Calculated properties

SnGe2Te3 in Immm
functional: DFT (PBEsol)
average volume per atom: 27.4 Å^3/atom

CuAlW2O8 in P2
functional: DFT (PBEsol)
calculated direct band gap: 0.801 eV

Cu2AlGaO4 in P312
functional: DFT (PBEsol)
formation enthalpy: -1.78 eV per atom

GdNbV4 in P-3m1
functional: PBE+U
average volume per atom: 16.9 Å^3/atom

Ga2Al2SbPAs2 in Aem2
functional: MACE-MPA-0 (machine-learned potential)
average volume per atom: 24.1 Å^3/atom

NiAs-type platinum monobismuthide
functional: revTPSS
formation enthalpy: -0.23 eV per atom

LiCNS in P6_3mc
functional: PET-MAD-S 1.6 (machine-learned potential)
min. optical phonon freq. at Γ (imag. as negative): 24.03 1/cm

NbVO5 in Cm, +1.6% (001) biaxial strain
functional: DFT (PBEsol)
average volume per atom: 13.2 Å^3/atom

HfWO4 in I-4m2
functional: DFT (PBE)
electronic density of states near the Fermi level (within about 0.2 eV): 0.398 states/eV per atom

As2Se5 (diarsenic pentaselenide) in Fdd2
functional: PBE+D3(BJ)
remark: doubtful
directionally averaged hole effective mass (harmonic mean): 0.893 m_e

HfTiZr2O8 in I-42m, +1% (100) biaxial strain
functional: DFT (PBEsol)
average volume per atom: 11.0 Å^3/atom

ZrNb2Mo3Co7 in R3m
functional: r2SCAN meta-GGA
electronic density of states near the Fermi level (within about 0.4 eV): 0.965 states/eV per atom
spin polarisation near the Fermi level: -16.13 %
maximum atom-resolved spin moment: 1.901 μB